Calculated properties

At the level of a mean-field microkinetic model on optB88-vdW//rev-vdW-DF2 (worse than guessing on published processes), AB-type thermal ALD of Mo on the Mo(111) substrate (A = Mo(N(CH3)2)4, B = O3) (doses: 10 Pa for 2 s then 100 Pa for 10 s, with 5 s purges) (remark: this model missed its lab check; the growth of metal is probably false, as such processes give oxides; the model has no sink for the precursor's carbon, so any that stays limits growth; saturation is unsure, as dense layers rebuild the surface; self-limited growth) shows a net growth per cycle (GPC) of Mo at 400 °C of 2.6 atoms/nm². According to a mean-field microkinetic model on r²SCAN+rVV10//rev-vdW-DF2 (worse than guessing on published processes), thermal ALD of MoSi2 on Mo/Si-terminated tetragonal MoSi2(110) from MoO2Cl2, then SiHCl3, then H2 (doses: 10 Pa for 2 s then 100 Pa for 10 s then 100 Pa for 10 s, with 5 s purges) (remark: this model missed its lab check; some by-products' volatility is assumed; self-limited growth, with solid SiO2 favoured) has a net growth per cycle (GPC) of Mo at 300 °C of 0.35 atoms/nm², a net growth per cycle (GPC) of Si at 300 °C of 0.69 atoms/nm², a net growth per cycle (GPC) of Mo at 400 °C of 3.8 atoms/nm² and a net growth per cycle (GPC) of Si at 400 °C of 7.5 atoms/nm². At the level of a mean-field microkinetic model on RPBE//rev-vdW-DF2 (worse than guessing on published processes), thermal atomic layer deposition of Mo5Si3 from MoI4 followed by Si2H6 on the Si-terminated Mo5Si3(110) surface (doses: 10 Pa for 2 s then 100 Pa for 10 s, with 5 s purges) (remark: this model missed its lab check; growth from the precursor alone may be false; some by-products' volatility is assumed; self-limited growth, off the film's composition) shows a net growth per cycle (GPC) of Mo at 300 °C of 0.20 atoms/nm² and a net growth per cycle (GPC) of Si at 300 °C of 0.39 atoms/nm².